- hydroxylated α-cristobalite SiO$_2$(101) (single silanols, 4.9 OH/nm²), band of the C-C stretch of CH3 bonded to C (mixed with the rock of CH3 bonded to C; the 2nd highest in wavenumber of 3 such; one mode per cell) at the reacting site after the step O-H* + Mo(NtBu)2(NMe2)2 → O-Mo(NtBu)2(NMe2)* + HNMe2, slab model with a cell area of 1.6 nm²: PBEsol (remark: the product may have lower forms) mean length of the bonds involved in the stretch 1.532 Å